## α-quartz germanium oxide, (0001) surface, film 9.5 angstroms in thickness
DFT (PBEsol) results
surface formation energy: 0.63 J/m²